First-principles data

At the HSE06 level, Ag3NbS2TeSe (Cm) (+1% biaxial strain in the (001) plane) shows a calculated energy band gap of 2.1 eV.